* monoclinic (P21/c) ZrO2, clamped to the polar phase's (011) plane at -3% biaxial strain, in its own lowest orientation: r2SCAN+rVV10 calculated density 5.779 g cm⁻³, effective polar vibrational mode frequency 339 cm^-1
* reaction [TaO(OH)3(H2O)2] + H2PO2⁻ + H⁺ ⇌ [Ta(H2PO2)(OH)4(H2O)] + H2O in aqueous solution, ligand, in any protonation state: hypophosphite: r2SCAN-D4/SMD//B3LYP-D4 with no outer waters and a literature proton hydration energy (remark: not checked against measurements, and ωB97M-V/SMD's mean absolute error on binding constants is 8.1 log units) log K at 25 °C 11.4
* Al-site W at the [001] symmetric tilt Σ5 (310) boundary in the L1₂ intermetallic Al3Sc, one impurity atom per 1.06 nm²: GGA-PBEsol (remark: not checked against measurements) Rice-Wang change in work of separation per solute atom, solute at its most stable site on either fracture surface (negative if embrittling) 0.88 eV
* elementary step *Ru(CH3C(O)CHC(CH2)O)(acac) → *Ru(acac) + *CH3C(O)CHC(CH2)O over Ru(10-15), acac: acetylacetonate: optB88-vdW//rev-vdW-DF2 (remark: this method puts whole depositions too far uphill) ΔEr (each adsorbed species calculated separately) -0.17 eV
* β-Si3N4, Si(N)-Va(N) associate, charge -3, spin 1/2, on the N site with 3 Si at a mean 1.74 Å and the N site with 3 Si at a mean 1.74 Å, about C1 symmetry, nucleus: Si with 3 N at 1.75 to 1.80 Å and 1 Si at 2.18 Å, 5.21 Å from the atom with the most spin: HSE06 (remark: the isotropic part lacks core polarization) ²⁹Si A-tensor principal component of least magnitude -44.5 MHz, middle principal silicon-29 HFC value by magnitude -46.7 MHz, largest-magnitude principal component of A(²⁹Si) -54.3 MHz
* non-crystalline InGaZnO4, O atom (bonded to 2 In, 1 Ga and 1 Zn; 2.83 Å from the defect) at interstitial H (charge -1; as H on metal; nearest metals Zn at 1.7 Å, Zn at 1.7 Å, In at 2.6 Å, Ga at 3.3 Å and Zn at 3.3 Å): LAK on r2SCAN geometries (remark: such values missed their lab check; a learned potential made the glass; usually not the lowest form at this charge) NQCC C_Q for ¹⁷O -2.36 MHz
* loss of one F atom from adsorbed Al(C2H5)2F to the Al/Co-terminated CoAl(110) surface, leaving Al(C2H5)2* and F*: rev-vdW-DF2 (remark: this method puts whole depositions too far uphill) ΔEr (each adsorbed species calculated separately) 0.63 eV
* aqueous [MoF6]²⁻, octahedral, triplet: ωB97M-V/SMD//B3LYP-D4 with no outer waters Wiberg bond index (WBI) between Mo and F 0.54
* otherwise H-covered 4H-SiC(000-1) with bilayer steps, reaction BH3(g) → BH2* + H* (dissociative adsorption; BH2 goes to the C atom and H to the Si atom) at an atom of a step's edge and a top atom bonded to it (bare Si and bare C), 2.62 nm² cell: transition-state theory on ωB97M-V//r2SCAN+rVV10 (remark: r2SCAN+rVV10 missed its lab check on barriers) log10(k/s⁻¹) from the adsorbed state at 1100 °C 12.3, log10(k/s⁻¹) from the adsorbed state at 1350 °C 12.4, log10(k/s⁻¹) from the adsorbed state at 1600 °C 12.4
* Zn-Zr co-doped wurtzite Al0.75Sc0.25N with 8.33% Zn and 8.33% Zr on the cation sites, zero external stress, random alloy modelled by one Al28Sc12Zr4Zn4N48 SQS: r2SCAN+rVV10 effective coordination number of aluminum 3.9, average first-shell bond length of Al 1.903 Å, effective coordination number of zirconium 4.0, average first-shell bond length of Zr 2.059 Å, effective coordination number of scandium 4.0, average first-shell bond length of Sc 2.084 Å
* gaseous Ni(CO)4, name: tetracarbonylnickel: ωB97M-V//ωB97X-D3(BJ) energy of the optimised cation relative to the vertically ionised molecule -0.64 eV
* orthorhombic Pca2₁ HfO2, biaxial strain +1% in the (111) film plane, domain-wall-free switching through Pbcm with oxygen anions penetrating the cation planes: r²SCAN (remark: not checked against measurements) polarisation switching barrier 190.9 meV per formula unit, spontaneous polarisation along c, taken as half the switched charge 70.8 μC cm⁻²